First-principles data

formula & symmetry & system & method & surface formation energy [J/m2] \\
\hline
GaCuNiLa (11-20) surface & No. 160 & 4.2 Å film & GGA-PBEsol & 1.35 \\